First-principles data

Formula, Symmetry, System, Theory, Remark, Result
clean TiN(100) slab, -, "N atom (bonded to 2 N, and to Ti of the surface) of intact adsorbed benzotriazole, areal coverage of 0.86 per square nanometer", r2SCAN+rVV10, -, shortest bond length N-N 1.34 Å; longest bond length N-N 1.37 Å; bond length N-Ti (to the surface) 2.18 Å; height above the adsorbate-free surface's top heavy atom 2.0 Å
alpha-quartz SiO₂, "P3₂21, #154", "vanadium-on-Si substitution, global-minimum configuration found for each charge state", hybrid DFT (HSE06), the supercell may bias an open shell's anisotropy; not checked against measurements, lowest principal value of the elastic dipole (positive if it expands the crystal) (charge 0) 0.1 eV; middle principal value of the elastic dipole (positive if it expands the crystal) (charge 0) 1.0 eV; highest principal value of the elastic dipole (positive if it expands the crystal) (charge 0) 5.5 eV
pristine rhodium (111) substrate, -, "Cl atom (in ClIn; bonded to In) of reacted InCl3 (split into ClIn (on Rh) and 2 × Cl (on Rh)), areal coverage of 1.01 per square nanometer", PBEsol ΔSCF on r2SCAN+rVV10 geometries, "its lab check passed, but had no case like this; other products may be lower; a charge-transfer final state, so the main line may lie higher", "core-level Cl 2p3/2 binding energy (from the Fermi level, calibrated to one measured line) 198.00 eV"
"Hf₀.₅Zr₀.₅O₂:(La,P) in the polar Pca2₁ phase, on 6.25% and 6.25% of cation sites respectively", -, "0 GPa, Hf₁₄Zr₁₄La₂P₂O₆₄ quasirandom supercell, single configuration", hybrid DFT (HSE06), "not checked against measurements; the polar phase is strongly distorted; a more distorted form of the stress-free polar phase is lower; uncertain, as one strain is very soft", Hill bulk modulus 153 GPa; Hill shear modulus 43 GPa
pseudomorphic Ni on Ag(111), -, -, r2SCAN+rVV10, -, biaxial misfit strain (positive if stretched) (against its own fcc (111)) 17.6 %
C-decorated Σ9 (114)[11̄0] symmetric tilt grain boundary in bcc W, -, "interstitial occupancy, solute areal density of 1.17×10¹⁴ cm⁻²", r2SCAN + Landauer transport, this method missed its lab check on pure metals' clean boundaries; may not be converged, specific resistance added to the clean boundary's 0 fΩ m²; specific resistance 1.32 fΩ m²; mean electron reflection probability 53.4 %; Landauer conductance per area 0.4048 ×10¹⁵ S/m²
TiSi₂, "Fddd, #70", "free-standing wire, 0.57 nm across and running along [010],, crystal axes a, b, c in increasing length, each repeating unit containing 15 atoms as Ti₅Si₁₀", PBEsol on rescaled r2SCAN geometries, not checked against measurements; partly reconstructed from the ideal cut, excess energy over the bulk crystal (0 K) 1.235 eV/atom; excess energy per nominal surface area (0 K) 2.03 J/m²
lithium–strontium neutral-atom pair in isolation, -, "lowest-energy electronic solution found, vs. two non-interacting atoms", scalar-relativistic Hartree-Fock, not checked against measurements, interaction energy (0.8 Å apart) 77.87 eV; interaction energy (0.9 Å apart) 54.40 eV; interaction energy (1 Å apart) 38.39 eV; interaction energy (1.1 Å apart) 27.21 eV; interaction energy (1.2 Å apart) 19.42 eV; interaction energy (1.3 Å apart) 14.06 eV
HfZrO4, Pc, "La on Hf's site, polar orthorhombic phase, Hf and Zr in alternate (001) planes, charge +2, spin 3/2, about C1 symmetry, nucleus: O with 2 Hf at 2.14 to 2.19 Å, 1 O at 2.29 Å and 1 Zr at 2.31 Å, with the most spin", hybrid DFT (HSE06), "a lower, rearranged state exists; the defect's images may have set the spin's place", isotropic ¹⁷O hyperfine coupling a -19.7 MHz; axial ¹⁷O hyperfine coupling b (A∥ = a + 2b) -31.9 MHz; quadrupole coupling eQVzz/h of ¹⁷O -9.38 MHz; field-gradient asymmetry η 0.03; net spin on the atom (in its Voronoi cell) 0.621 electrons; net s spin on the atom (in its PAW sphere) 0.012 electrons
zinc-blende AlP, F-43m, "W on Al's site, charge +1, 2 unpaired electrons", DFT (r2SCAN), -, distance from W to P (the 4 nearest P) 2.37 Å; stretching force constant between W and P (the 4 nearest P) 10.5 eV/Å²
amorphous HfO₂ with 6.7 OH per 100 Å² of surface, -, "reaction [C2H5O]* + Hf(OtBu)4 → OtBu* + [C2H5O]Hf(OtBu)3 (Hf(OtBu)4 = tetrakis(tert-butoxo)hafnium) at a full inhibitor layer of ethanol (bound by EtOH + OH* → C2H5O* + H2O; 5.9 per nm²), in-plane cell area 1.19 nm²", HSE06-D3(BJ)//r2SCAN+rVV10, not checked against measurements; in the adsorbed product the ligand only bridges to the surface; one patch of a glass that a learned potential made, reaction energy (from the separated reactants to the adsorbed products) 1.75 eV
ZB Ga₀.₇₅Sc₀.₂₅N containing 8.33% lutetium (cation basis), -, "0 GPa, Ga₃₂Sc₁₂Lu₄N₄₈ quasirandom supercell, single configuration", r2SCAN+rVV10, not checked against measurements, lattice constant a 4.633 Å
the gas-phase dissociative ionization e⁻ + TiCl2(OH)2 → TiCl(OH)2⁺ + Cl + 2 e⁻, -, -, B2GP-PLYP-D3(BJ)//ωB97X-D3(BJ), not checked against measurements, thermochemical threshold energy at 0 K 11.96 eV
gaseous SiCl3(OiPr), -, name: trichloro(isopropoxy)silane, binary-encounter-Bethe (BEB) theory on Hartree-Fock orbitals with an ωB97M-V threshold, not checked against measurements, "electron-impact ionization rate coefficient (Maxwellian electrons, kT = 2 eV) 2.4e-16 m³/s; electron-impact ionization rate coefficient (Maxwellian electrons, kT = 3 eV) 2.6e-15 m³/s; electron-impact ionization rate coefficient (Maxwellian electrons, kT = 5 eV) 2.1e-14 m³/s; electron-impact ionization rate coefficient (Maxwellian electrons, kT = 10 eV) 1.3e-13 m³/s"
AlCl₃ on the bare NiO(100) surface, -, "adsorbed without dissociation, 0.73/nm²", r2SCAN+rVV10, no Hubbard U, net Bader charge on the adsorbate 0.12 e; vacuum level shift on adsorption 0.59 eV; magnitude of the adsorbate's Hirshfeld spin moment 0.03 μB
the reaction CHCC* → CH* + C2* on Si-terminated TaSi2(10-12), -, -, harmonic transition-state theory on RPBE//rev-vdW-DF2, -, "log10 of the backward rate constant in s⁻¹ (300 °C, per site at unit coverages) 3.4"
"amorphous Si₂N₂O surface with 1.7 NH₂/nm², 3.4 OH/nm² and 3.4 NH/nm²", -, "etch step (*NH)2(*O)SiF + HF(g) + H2O(g) → (*NH)2SiF2 + *OH + H2O(g) (HF breaking the Si-O back bond, with H2O as the proton's relay), Si site with initial bond lengths Si–F 1.59 Å, Si–O 1.64 Å, Si–N 1.69 and 1.71 Å, 1.64 Å bond cleaved, 1.18 nm² cell", r2SCAN+rVV10, "its edge-sharing tetrahedra may be unusually reactive; one patch of a glass that a learned potential made; one site of one small amorphous model; the surface is metastable, as it has a lower form", "highest occupied level of the slab (after the step, with any gaseous product gone, relative to vacuum) -5.83 eV; lowest unoccupied level of the slab (after the step, with any gaseous product gone, relative to vacuum) -1.39 eV; change in the cell's outward dipole (after the step, with any gaseous product gone, from the surface before the step) -0.19 e Å"
3C-SiC (F-43m) containing 1.8×10²¹ cm⁻³ of substitutional In_C (3.7% of the C sublattice), -, "periodic charge-neutral doping, pristine r2SCAN lattice constants, SOC not included", DFT (r2SCAN), not checked against measurements, shift of the valence band edge on doping (aligned at the host's cores) -0.253 eV; spectral weight kept by the valence band edge 79 %; share of the valence band edge on In 0.9 %; spin splitting of the valence band edge (minority minus majority) 0.004 eV; shift of the conduction band edge on doping (aligned at the host's cores) 0.022 eV; spectral weight kept by the conduction band edge 89 %
amorphous In-Ga oxide (In:Ga = 1:1), -, "O atom (bonded to 2 In and 1 Ga; 3.90 Å from the defect) at an O vacancy (charge +2; the missing O was bonded to 1 In and 2 Ga; nearest metals Ga at 1.7 Å, Ga at 1.8 Å, In at 2.1 Å, Ga at 3.0 Å and Ga at 3.2 Å)", DFT (r2SCAN), "not checked against measurements; a learned potential made the glass; without the cell's charged background, about 0.2 eV higher per unit of positive charge; with the core hole its sign may differ", initial-state O 1s binding-energy shift (relative to its element's mean in the defect-free film) -0.46 eV; initial-state O 1s binding-energy shift (relative to the same atom without the defect) 0.07 eV
organosilicate glass (SiCOH) with CH2 as a quarter of its bridges (modelled as Si32C16O48H32), -, "reaction Si-C + H2 → Si-H + H-C of one molecule with one Si-C bond, at one 1.87 Å bond picked for a low product, with the attacked Si bonded to 2 O and 2 C, and the leaving C to 2 H and 2 Si at angles of 107°, 111° and 116° to the bond, with the molecule beside it, before it reacts", r2SCAN+rVV10, the glass is a bond-switching model, Bader charge of the attacked Si 3.03 e; Bader charge of the leaving C -1.42 e; Bader charge of the molecule's attacking H 0.01 e; Bader charge of the transferred H -0.01 e
reaction H2* → 2 H* on Al-terminated γ-TiAl(110), -, -, harmonic transition-state theory on RPBE//rev-vdW-DF2, "a lower path, on which other bonds change too, may exist", "log10 of the forward rate constant in s⁻¹ (200 °C) -0.2; log10 of the forward rate constant in s⁻¹ (300 °C) 1.5; log10 of the forward rate constant in s⁻¹ (400 °C) 2.7; log10 of the backward rate constant in s⁻¹ (300 °C, per site at unit coverages) -2.2; log10 of the reaction probability per collision from the gas (300 °C) -10.6"
amorphous Al2O3 with 7.2 F per nm², -, "F atom (bonded to Al of the surface) of reacted XeF2 (split into Xe (with no bond to the surface) and 2 × F (on Al)), coverage 0.90 per nm²", HSE06 ΔSCF on r2SCAN+rVV10 geometries, "its lab check passed, but had no case like this; one small patch, and a learned potential made the glass; the surface is metastable, as it has a lower form; other products may be lower", "core-level F 1s binding energy (from the vacuum level of the adsorbate-free surface, calibrated to one measured line) 690.64 eV"
"lone Ru adatom on the Mo-alloyed Ta(110) surface, with Mo in 25% of top-layer sites", -, -, DFT (PBEsol), not checked against measurements; the added element's arrangement is assumed, hopping diffusion barrier in the easiest direction 0.854 eV
gas-phase reaction Sn(NHMe)4 → SnH(NHMe)3 + HN=CH2, -, -, ωB97M-V//PBE0-D3(BJ), not checked against measurements, reaction enthalpy at 298 K 109.1 kJ/mol; Gibbs energy of reaction at 298 K and 1 bar 58 kJ/mol; Gibbs energy of reaction at 500 K and 1 bar 21 kJ/mol; Gibbs energy of reaction at 700 K and 1 bar -15 kJ/mol
pseudomorphic Al on Ir(110), -, -, DFT (PBEsol), the same calculation in r2SCAN+rVV10 missed its lab check on wetting, "energy per atom to add monolayer 1 from the unstrained bulk metal (negative if it wets) -2.20 eV; energy per atom to add monolayer 2 from the unstrained bulk metal -0.18 eV; energy per atom to add monolayer 3 from the unstrained bulk metal -0.20 eV; change in surface energy from the first monolayer, against the bulk metal -3.40 J/m²; binding energy per atom of the first monolayer against free atoms (positive if bound) 6.01 eV; energy per atom to bury the first monolayer under the substrate's top layer 0.66 eV"
otherwise bare anatase TiO₂(101) slab carrying 3.4 adsorbed HBr per nm², -, 1.16 nm² slab cell, r2SCAN+rVV10, -, mean Bader charge before the modification (surface Ti bonded to 1 Br of the added atoms) 2.30 e; mean Bader charge after the modification (surface Ti bonded to 1 Br of the added atoms) 2.31 e; mean length of the intact back bonds to O before the modification (surface Ti bonded to 1 Br of the added atoms) 1.912 Å; mean length of the intact back bonds to O after the modification (surface Ti bonded to 1 Br of the added atoms) 1.965 Å
a-Ga-Zn-O (cation ratio Ga:Zn = 1:5), -, "Zn atom (bonded to 4 O; 2.41 Å from the defect) at interstitial H (charge -1; as a hydroxyl; nearest metals Zn at 2.4 Å, Zn at 2.4 Å, Zn at 2.4 Å, Ga at 2.9 Å and Zn at 2.9 Å)", LAK on r2SCAN geometries, "such values missed their lab check; a learned potential made the glass; metals trap two of the electrons, and in HSE06 such forms are almost never as stable as charge +1; the sign means little, as η is near 1", quadrupole coupling C_Q of ⁶⁷Zn -24.9 MHz
"MFM capacitor at 0 V (ferroelectric: tetragonal P4mm PbTiO₃ (001), both electrodes: Rh (001))", -, "17 cation planes thick, ending in PbO, fcc Rh strained to fit the film, abrupt single-domain model", RPBE on r2SCAN+rVV10 geometries, the same calculation in HSE06 missed its lab check, electron barrier (interface that the polarization points away from) 0.89 eV; electron barrier (interface that the polarization points toward) 0.65 eV; hole barrier (interface that the polarization points away from) 0.90 eV; hole barrier (interface that the polarization points toward) 1.13 eV
a free-standing (-111) film of 6 cation layers cut from monoclinic (P21/c) HfO2, -, "bare, doped with 1 La for Hf and 1 F for O per 44 Å² cell, dopants in the middle layers", r2SCAN on r2SCAN+rVV10 geometries, not checked against measurements, solution energy (taking up hexagonal La2O3 and HF and giving off monoclinic HfO2 and H2O) 0.341 eV per La; magnitude of the change on doping in the vacuum-level step 0.43 eV
the gas-phase reaction BCl2(NCO) → BCl2 + NCO, -, -, a collision-limit estimate on PBE0-D3(BJ), not checked against measurements, log10 of an upper bound on the high-pressure rate constant in s⁻¹ (200 °C) -41.8; log10 of an upper bound on the high-pressure rate constant in s⁻¹ (300 °C) -31.3; log10 of an upper bound on the high-pressure rate constant in s⁻¹ (400 °C) -23.9
"isolated Sb atom on defective free-standing ML 1T-SnS₂ (one V_S, upper S sublayer)", -, "initial adsorption site, atom arriving from below", r2SCAN+rVV10, -, Bader charge of Sb 0.83 e; Hirshfeld moment of Sb 0.01 μB; net spin moment 1 μB; shortest Sb-S distance 2.55 Å; shortest Sb-Sn distance 2.84 Å
perovskite SrTiO3 with 1 Hf for Ti in 4 formula units, -, "(001) film clamped to the lattice of SrRuO3, space group P1, pseudocubic axes a ≤ b, single domain at 0 K and fixed strain", DFT (PBEsol), "the same calculation in r2SCAN+rVV10 missed its lab check; functionals give different space groups; for one orientation of the dopants; the cell is polar, so this may be a frozen ferroelectric's response; omits the quantum motion that keeps real SrTiO3 non-polar", mean static permittivity 414; static permittivity normal to the film 43.7; static permittivity along a 580; static permittivity along b 620; static permittivity along c 43.7